Calculated properties

compound, symmetry, method, result
tetragonal Mg4Rh3PtGa(001) surface, I4mm, RPBE, hydrogen adsorption energy calculated with the RPBE functional -0.15 eV; RPBE adsorption energy of CO -0.32 eV; E_ads(H) − E_ads(CO) (RPBE) 0.16 eV
"BP with 10^19 beryllium dopant atoms per cubic centimetre, synthesized at 900 °C with the anion share set to 0", -, r²SCAN, log₁₀ of the free-hole density n_h in cm⁻³ 18.85; decimal logarithm of the solubility in atoms per cubic centimetre 18.90; supersaturation (μ − μ_sat) 0.0493 eV